First-principles data

HSE06 predicts that 2H delafossite CuGaO2 has an electron effective mass of 0.46 m_0.
r²SCAN predicts that hexagonal AuO2Y [P63/mmc, no. 194] has an electron effective mass of 0.47 m_0.
GLLB-SC gives orthorhombic OSn [Pmn21, no. 31] an electron effective mass of 0.36 m_0.
PBEsol gives tetragonal Li2RbSe2Tl [P4mm, no. 99] an electron effective mass of 0.61 m_0.
r²SCAN gives tetragonal CaGe2O6Sr [P4/mmm, no. 123] (1 + 1 superlattice) an electron effective mass of 0.21 m_0.
HSE06 gives orthorhombic CuLiP2Sr2 [Pmm2, no. 25] (1 + 1 superlattice) an electron effective mass of 0.63 m_0.
r²SCAN+D3(BJ) predicts that trigonal C2CdHgN4 [P-3m1, no. 164] (3 + 3 superlattice) has an electron effective mass of 1.01 m_0.
r²SCAN gives cubic KO3Ta (remark: doubtful: two programs disagree under PBEsol) an electron effective mass of 0.42 m_0. In experiments on it, the electron mass is 0.8 m_e (perovskite, density-of-states, Seebeck coefficient).
r²SCAN predicts that AgGa3As2Se2 [P-4m2] has an electron effective mass of 0.06 m_0.
revTPSS gives CaMgGeSiN4 [P1] (2 + 2 superlattice) an electron effective mass of 0.29 m_0.
PBEsol+D3(BJ) predicts that trigonal Ba2BrClH2O2 [P3m1, no. 156] (1 + 1 superlattice) has an electron effective mass of 0.40 m_0.
PBEsol predicts that monoclinic AlInK2Sb2 [Cm, no. 8] (1 + 1 superlattice) has an electron effective mass of 0.17 m_0.